DFT results

r²SCAN+rVV10 predicts that a loss peak (mostly the C-H stretch of CH bonded to two C and Hf) in the infrared difference spectrum (after less before, reacting groups only, field normal to the surface, 20 cm-1 line width) of the step O-Hf(C5H5)2Cl* + H2O → O-Hf(C5H5)2(OH)* + HCl (earlier: HfCp2Cl2 binds at O-H and loses Cl as HCl) on α-cristobalite SiO₂(101) slab bearing 4.9 single silanols (≡Si-OH) per square nanometer of surface (1.6 nm² cell) (remark: not checked against measurements; the product may have lower forms) has an IR int. loss (normalized per cell, height-matched single line) of 2.0 km/mol.